Computed values

Calculations on 3.0×10²¹ cm⁻³ S-doped SiC (polytype 4H, P63mc, Si-site dopant fraction 6.25%) (periodic array of neutral dopants, site beside 4 C (quasi-cubic), at the undoped r2SCAN lattice, site symmetry m) with r2SCAN (remark: not checked against measurements) yield an average bond length around S of 2.005 Å, a shortest bond length around S of 1.795 Å, a longest first-neighbour distance around the sulfur atom of 2.553 Å, a displacement Δr of S relative to the host lattice site of 0.14 Å, an average distance from the original host atom to its nearest neighbors before substitution of 1.885 Å and a mean lattice strain Δa/a on cell relaxation of 0.385 %.